Simulation summary

sodium copper gold chloride NaCu$_{2}$AuCl$_{8}$ in P2/m
functional: r2SCAN+rVV10
E$_{hull}$: 49 meV/atom
E$_{coh}$: 2.86 eV/atom
calculated density: 3.75 g/cm^3
spin-orbit-corrected formation energy per atom: -0.891 eV/atom

Sc$_{6}$AgGa$_{2}$ intermetallic in P4$_{2}$/mnm
functional: r²SCAN
heat of formation: -0.33 eV/atom

strontium bismuth antimonide SrBiSb in Cmcm
functional: r2SCAN+rVV10
distance between nearest antimony atoms: 2.98 angstrom
distance between nearest bismuth atoms: 3.30 angstrom
Sr–Sb nearest-neighbor distance: 3.39 angstrom

C23H13Cl2NO in P-1
functional: r2SCAN+rVV10
volume: 10.2 Å^3/atom

Mg$_{4}$O$_{9}$Sb$_{2}$ in P-1, recoil-free γ-ray resonance absorption by antimony-121
functional: r²SCAN
mean isomer shift δ with respect to InSb: 7.79 mm/s

monoclinic K5 S5 U1 in No. 12
functional: r2SCAN+rVV10
U–S nearest-neighbor distance: 2.58 angstrom
K–S nearest-neighbor distance: 2.99 angstrom

C$_{10}$H$_{8}$N$_{4}$O$_{14}$SYb$_{2}$ in C2/c
functional: r2SCAN+rVV10 shifted to the HSE06 gap
refractive index for 589 nm light polarised at an angle of 31° to the a-axis: 1.52
RI at 589 nm (along b): 1.72
n at 589 nm along the indicatrix axis 14° from the crystallographic c axis: 1.75

La6CoRh in R-3
functional: r²SCAN
real relative permittivity (n² − k²) at 633 nm: -6.0
optical dielectric constant (imaginary part, 633 nm): 19

La$_{5}$Ir$_{2}$ intermetallic in C2/c
functional: r²SCAN
calculated density: 8.36 g/cm^3

PSe in P2$_{1}$/c
functional: HSE
calculated electronic band gap: 2.91 eV

Mg$_{6}$Pt$_{2}$In intermetallic in Immm
functional: r²SCAN
calculated electronic band gap: 0.00 eV

lutetium yttrium oxide Lu$_{3}$Y$_{13}$O$_{24}$ in P1
functional: r²SCAN
electron effective mass m*: 0.55 m_0